| crystal | space group | system | theory | average bond length from Sn to its 8 closest atoms [Å] | average bond length from Pb to its 8 closest atoms [Å] |
|---|---|---|---|---|---|
| monoclinic PbSnPd4Ge2 | Pm | superlattice with a 1 + 1 repeat | DFT-r2SCAN | 2.884 | 2.927 |